First-principles data

compound	space group	system	method	result
HfNb2C3	P-3m1	-	MACE-MPA-0 (machine-learned potential)	lowest optical-branch frequency at the BZ center (negative for an imaginary mode) 119.1 cm⁻¹
MgNbCo2	P4/mmm, tetragonal	-	PBEsol	electronic DOS in a window of about ±0.2 eV centered on the Fermi energy 0.825 states/eV per atom; mean Fermi speed 2.439 10⁵ m/s; spin polarization near E_F 26.98 %; Voigt–Reuss–Hill shear modulus 59.46 GPa; Hill-averaged Young's modulus 154.1 GPa; second-order elastic constant C11 227.8 GPa
Zr3Ta2Ti3Si8	Pm, monoclinic	neutral missing Ti atom (VTi) (site 2 of 3), 32-atom supercell, elemental reference states	PBEsol	ΔE_f 2.95 eV
BiAsSe3	-	neutral missing Se atom (VSe) (next to 3 As) in a sheet, calculated in a cell of 45 atoms	PBEsol	work function Φ 4.55 eV